PdNi₄In (P-6m2) by DFT-PBEsol => density of states within about 0.2 eV of the Fermi energy 1.447 states/eV per atom, spin polarization ratio near the Fermi energy -42.77 %, maximum atom-resolved spin moment 0.349 μ_B
Pb₂GeO₄ (I4/mmm) by DFT (LDA) => calculated band gap 1.1 eV
Ti₃CoIr₂Si₃ (P3m1) by DFT-r2SCAN => ρ_calc 7.721 g/cm3, mean nearest-neighbor separation 2.449 Å, unit-cell parameter a 4.077 Å, unit-cell parameter c 10.03 Å, average distance from the Ir site to the atoms in its nearest-neighbour shell 2.485 Å
V₃AlN₂ (P6₃/mmc) by DFT-HSE06 => calculated band gap 0.0 eV
In4GaAs5 (I-4) by DFT-r2SCAN => Hill-averaged shear modulus G_H 31.79 GPa, aggregate Young's modulus Y (VRH) 81.09 GPa, C11 95.70 GPa, C12 38.59 GPa, C13 46.13 GPa
SrRu₂O₆ (P-31m), +0.75% (11-20) biaxial strain by DFT-PBEsol => strain energy 0.492 meV per atom, ⟨σ_∥⟩ (tension positive) 0.901 GPa
C-type Lu₂Si₂O₇ by DFT-r2SCAN => electron band mass 0.48 m_e
TaMoRu₃Co₃ (P-4m2) by DFT (LDA) => average volume per atom 13 Å³/atom
α-Sr2VO4 (I4/mmm), -1.5% biaxial strain in the (001) plane by mBEEF => net magnetization 0.1 Bohr magnetons per atom
Co₂B (I4/mcm), at 5 GPa by DFT-r2SCAN => calculated band gap 0.0 eV; vs lab value: Co2B (I4/mcm) at ambient pressure: band gap = 0 eV (a metal, no gap)
CuBr₂ (C2/m) by DFT-r2SCAN => calculated band gap 0.0 eV
CePt₂Zn₃ (P6/mmm), -1% (0001) biaxial strain by DFT-r2SCAN => average volume per atom 17 Å³/atom